Simulation summary

## Zr2PdCu3Al2 (P3m1)
r2SCAN results
interband contribution to ε2 at 0.5 eV: 47
interband contribution to ε2 at 0.75 eV: 41
interband contribution to ε2 at 1 eV: 24
interband contribution to ε2 at 1.25 eV: 19
interband contribution to ε2 at 1.5 eV: 16
interband contribution to ε2 at 2 eV: 19

## Nb3Mn2Ru (P4/mmm)
r2SCAN results
color coordinate L*: 83
color coordinate a*: -1
CIELAB b*: 1
chroma C*: 1